When a (11-20) film of NbN (about 7 Å thick, with Mo for the outermost Nb) is calculated with optB86b-vdW, the workfunction is 4.76 eV. When a (001) slab of chromium monoboride (CrB) (approximately 7 Å thick, with W on the outermost Cr sites) is calculated with DFT (PBEsol) (remark: doubtful), the workfunction is 4.22 eV. When a (111) film of PdCd3 (about 7 Å thick, with Hg for the outermost Cd) is calculated with DFT (PBEsol), the workfunction is 4.52 eV. When a (001)-oriented CrB-type YGe surface (thickness t = 11.9 Å) is calculated with DFT (PBE), the workfunction is 3.22 eV.